Crystal	Space group	System	Method	Result
CdHgZn₂S₄	I4̄, No. 82	-	PET-OMAD-S (machine-learned potential)	volume per atom 21.9 Å³/atom
Pt₄Cu₃	R3, No. 146	Pd_{Pt} center (site 1 of 2), 1 in 16	HISS	D(E) averaged from about 0.4 eV below to about 0.4 eV above E_F 0.442 states/eV per atom
Cu₂Si	P6̄2m, No. 189	neutral Vac_{Si} center (site 2 of 2), 27-atom cell, Si-rich	DFT (r2SCAN)	defect formation energy -0.38 eV
At₂Br	C2, No. 5	ultrathin sheet, 3 layers	HSE06+D3(BJ)	computed E_g (direct) 1.617 eV